Simulation summary

1. ErRhGe in Pnma: DFT-r2SCAN ΔHf -1.08 eV per atom
2. CrIn₃₁Sn₁₆Se₁₆ in P2: r2SCAN+rVV10 ΔHf -0.27 eV per atom
3. Rh₂Al in Pnma: DFT-r2SCAN ΔHf -0.71 eV per atom
4. LaYO3 in Ibca: DFT-r2SCAN ΔHf -3.75 eV per atom